Simulation summary

Q: What does r²SCAN+rVV10 give for Rb2MnNp3S8 (R3m)?
A: The largest local spin moment inside an integration sphere is 4.39 μ_B.